Simulation summary

Task: estimate the PET-OMAD-S (machine-learned potential) result for TiNbCN (R3m).
Answer: enthalpy of formation -1.25 eV atom⁻¹

Task: estimate the DFT-PBEsol result for TiNiSi4 (P4/mmm).
Answer: calculated bandgap 0.00 eV

Q: What does DFT-PBE give for ordered In0.25Al0.75N (Pm, no. 6) (remark: without LO-TO splitting)?
A: The top zone-centre optical mode is 754 cm^-1.

Q: What does PBE0@PBE give for yttrium tantalate (YTaO4) (P-4m2, no. 115) (at 8 GPa)?
A: The calculated bandgap is 5.05 eV.
When YTaO4 (phase not stated) at ambient pressure is measured, the optical gap is 5.0 eV (luminescence excitation spectrum).

Q: What does DFT-PBEsol give for aluminum sulfide (Al2S3) (Cc, no. 9) (-4.5% (001) biaxial strain)?
A: The a is 10.66 Å, the cell parameter along the b axis is 6.117 Å, the unit-cell parameter c is 6.979 Å, the ρ_calc is 2.530 g/cm3, the mean nearest-neighbour distance is 2.207 Å and the minimum first-shell distance around S is 2.165 Å.
Experiment gives unstrained Al2S3 (hexagonal, P63mc) a density of 2.37 g/cm³.

Task: estimate the DFT (LDA) result for HfZr2SnS8 (I-4, no. 82).
Answer: CBM effective mass 0.48 mₑ

Q: What does DFT-r2SCAN give for ordered Mg0.4Zn0.6O (R-3m, no. 166) (at 3 GPa)?
A: The harmonic mean of the directional hole effective masses is 1.238 mₑ.

Task: estimate the DFT-PBEsol result for TiNbN2 (Pmm2) (on the lattice of TiWN2).
Answer: B0 352 GPa

Q: What does HSEsol give for Al2B4N3As3 (Amm2, no. 38) (with the lattice vectors of Al2B4N3P3)?
A: The calculated Eg^dir is 1.701 eV.

Q: What does MACE-MPA-0 (machine-learned potential) give for SnGePb3 (Cm, no. 8) (remark: without LO-TO splitting)?
A: The top zone-centre optical mode is 152 cm^-1.

Q: What does DFT (LDA) give for SnCd3Zn2O6 (P3m1)?
A: The density of states N(E) averaged over approximately EF ± 0.4 eV is 0.071 states/eV per atom.

Q: What does DFT (LDA) give for titanium orthosilicate (TiSiO4) (Cmmm, no. 65)?
A: The harmonic mean of the directional hole effective masses is 1.739 mₑ.

Task: estimate the DFT-PBE result for CsBiO2 (C2/c, no. 15).
Answer: ρ_calc 5.911 g/cm3, mean nearest-neighbour distance 2.329 Å, a 8.469 Å, cell parameter along the b axis 9.774 Å, unit-cell parameter c 6.088 Å and angle β between the conventional lattice vectors a and c 123.5 degrees

Q: What does DFT-PBEsol give for ordered Ga0.5Al0.5N (P3m1, no. 156) (+0.5% uniaxial strain parallel to [1-100]) (remark: without LO-TO splitting)?
A: The top zone-centre optical mode is 698 cm^-1.

Task: estimate the DFT-PBE result for barium iron tantalate (Ba2FeTaO6) (P4/mmm, no. 123) (remark: not the ground state).
Answer: density of states N(E) averaged over approximately EF ± 0.2 eV 0.240 states/eV per atom, near-EF spin polarization -51.78 % and largest atomic spin magnetic moment 3.275 Bohr magnetons

Q: What does MACE-MPA-0 (machine-learned potential) give for In3Cu5O4 (Pm)?
A: The enthalpy of formation is -0.52 eV atom⁻¹.

Q: What does MACE-MPA-0 (machine-learned potential) give for SrPbTi2O6 (I4mm, no. 107)?
A: The elastic stiffness coefficient c11 is 279.9 GPa, the elastic stiffness coefficient c12 is 75.42 GPa, the elastic stiffness coefficient c13 is 71.91 GPa, the elastic stiffness coefficient c33 is 79.29 GPa and the elastic stiffness coefficient c44 is -2.52 GPa.

Task: estimate the DFT (LDA) result for Ti2CN (P-3m1).
Answer: density of states N(E) averaged over approximately EF ± 0.2 eV 0.429 states/eV per atom and mean magnitude of the group velocity on the Fermi surface 3.737 10⁵ m/s

Q: What does DFT-PBEsol give for TaNbO5 (Pmm2, no. 25) (-1% (001) biaxial strain)?
A: The CBM effective mass is 0.56 mₑ.

Task: estimate the DFT (LDA) result for FePt2Pd (P4/mmm).
Answer: density of states N(E) averaged over approximately EF ± 0.2 eV 1.191 states/eV per atom, mean magnitude of the group velocity on the Fermi surface 2.854 10⁵ m/s, near-EF spin polarization -40.67 % and largest atomic spin magnetic moment 3.215 Bohr magnetons

Task: estimate the optB88-vdW result for Pt3S2Se4 (C2/m, no. 12) (C2/m site ordering, fraction of unlike pairs = 39%) (remark: doubtful).
Answer: density of states N(E) averaged over approximately EF ± 0.2 eV 0.165 states/eV per atom

Task: estimate the DFT-PBE result for RbAlO2 (Pna21) (-3% biaxial strain in the (001) plane).
Answer: CBM effective mass 0.39 mₑ

Q: What does MACE-MPA-0 (machine-learned potential) give for MnFePtNi (Cmmm, no. 65)?
A: The B0 is 156 GPa.

Q: What does vdW-DF-cx give for GeSnSe2Te (R3m)?
A: The density of states N(E) averaged over approximately EF ± 0.2 eV is 0.383 states/eV per atom.

Task: estimate the DFT-r2SCAN result for LaMnSO6 (C2/c).
Answer: magnetization M 0.44 μB/atom

Q: What does DFT-PBEsol give for EuZrO2Cl2 (P4mm) (remark: doubtful)?
A: The density of states N(E) averaged over approximately EF ± 0.2 eV is 0.588 states/eV per atom and the near-EF spin polarization is 77.07 %.

Task: estimate the DFT-PBEsol result for Zn2Cd2SeTe3 (C2, no. 5) (remark: without LO-TO splitting).
Answer: top zone-centre optical mode 201 cm^-1

Q: What does DFT-PBE give for ordered W0.5Mo0.5O3 (Amm2, no. 38) (at 3 GPa)?
A: The εs is 248.6.

Q: What does vdW-DF-C09 give for a sheet of HfSSe (remark: doubtful)?
A: The CBM depth below vacuum is 5.05 eV.

Q: What does DFT (LDA) give for RuIrCo2 (C2/m, no. 12) (uniaxially strained by +1.6% along [010], zero transverse strain)?
A: The density of states N(E) averaged over approximately EF ± 0.2 eV is 1.499 states/eV per atom, the mean magnitude of the group velocity on the Fermi surface is 3.225 10⁵ m/s, the near-EF spin polarization is -8.85 % and the largest atomic spin magnetic moment is 1.317 Bohr magnetons.

Q: What does PET-OMat-S (machine-learned potential) give for MgZnO2 (R3m) (at 12 GPa)?
A: The mean atomic volume is 11.3 Å^3/atom.

Q: What does DFT-PBEsol give for PdNi3Ge4 (Pm)?
A: The mean atomic volume is 13.8 Å^3/atom.